Simulation summary

Task: estimate the LAK result for Cd8Te6SeS [F-43m].
Answer: mixing energy relative to Cd4Te3Se and Cd4Te3S in the P-43m structure 0.800 meV atom⁻¹